DFT results

With transition-state theory on HSE06-D3(BJ) on r²SCAN+rVV10 geometries, we obtain for one NH3 molecule on free-standing graphene with a six-atom hole (one ring) whose 6 rim atoms are replaced by N (remark: not checked against measurements; rough, by a factor of ten or more; no tunnelling) a log10 of the rate of crossing the barrier through the sheet in s⁻¹ (per opening, from the gas at 1 bar, 25 °C) of 0.2 and a log10 of the rate of crossing the barrier through the sheet in s⁻¹ (per opening, from the gas at 1 bar, 400 °C) of 2.8.